Sr₂TiRuO₆ (I4/m), on the lattice of Sr2HfRuO6 by DFT-PBEsol => average DOS within approximately ±0.2 eV of the Fermi level 0.273 states/eV per atom, DOS spin polarization near E$_{F}$ -70.46 %, maximum local spin moment 1.359 μB
TiGe$_{2}$TaO$_{6}$ (No. 123) by DFT-PBEsol => ΔH$_{f}$ -2.03 eV/atom
B$_{3}$NP$_{2}$ (No. 156), +1.5% uniaxial strain parallel to [11$\bar{2}$0] by DFT-PBE => theoretical minimum direct band gap 0.403 eV
Se (Pmma), +2.4% biaxial strain in the (100) plane, other dimensions held by r2SCAN+D4 => average DOS within approximately ±0.2 eV of the Fermi level 0.492 states/eV per atom
RhRu$_{11}$ (No. 38), +1.2% (010) biaxial strain by DFT-r2SCAN (remark: doubtful) => E$_{strained}$ − E$_{unstrained}$ 8.535 meV atom⁻¹
CuAu-ordered GaInP$_{2}$ (No. 115), in the unit cell of InAlP$_{2}$ by DFT-PBE => m$_{h}$* (harmonic average over directions) 0.150 m0
Mn$_{2}$AlAgO$_{6}$ (No. 123) by DFT-PBEsol (remark: doubtful) => average DOS within approximately ±0.2 eV of the Fermi level 0.192 states/eV per atom, DOS spin polarization near E$_{F}$ 98.05 %
Nb by DFT-PBEsol => length of lattice vector a 3.274 Å, theoretical density 8.791 g/cm³, ⟨d$_{NN}$⟩ 2.836 Å; vs expt.: a = 3.301 Å (cubic), density = 8.6 g/cm³ (fibre)
RhPb (P63/mmc), on the lattice of RhSn by DFT-PBE => ⟨d$_{NN}$⟩ 2.701 Å, average distance from the Pb site to its 6 nearest neighbors 2.701 Å
ZrHfCl$_{8}$ (No. 3), (001) plane strained biaxially by +3%, remaining dimensions unchanged by PBE+D3(BJ) (remark: doubtful) => m$_{h}$* (harmonic average over directions) 2.485 m0
CuPt-ordered AlGaAs$_{2}$ by PET-OMat-S+D3(BJ) (machine-learned potential) => lowest optical phonon frequency at Γ (imaginary shown as negative) 60.30 cm⁻¹
W2Ti2Si3Ge (Pm) by PET-OMat-S (machine-learned potential) => ΔH$_{f}$ -0.23 eV/atom
In$_{3}$P$_{2}$As (No. 44) by DFT (LDA) => ΔH$_{f}$ -0.21 eV/atom
defect chalcopyrite In$_{2}$HgSe$_{4}$, -0.75% (001) biaxial strain by DFT-PBE => m$_{h}$* (harmonic average over directions) 0.204 m0, E$_{strained}$ − E$_{unstrained}$ 0.361 meV atom⁻¹, average in-plane stress (tensile positive) -0.242 GPa
RuCoNiSi6 (P3m1), at 5 GPa by DFT-PBE => average DOS within approximately ±0.2 eV of the Fermi level 0.353 states/eV per atom
Zn$_{2}$CdS$_{3}$ (No. 146), +1% (0001) biaxial strain by Stillinger-Weber (force field) => E$_{strained}$ − E$_{unstrained}$ 2.055 meV atom⁻¹, average in-plane stress (tensile positive) 1.528 GPa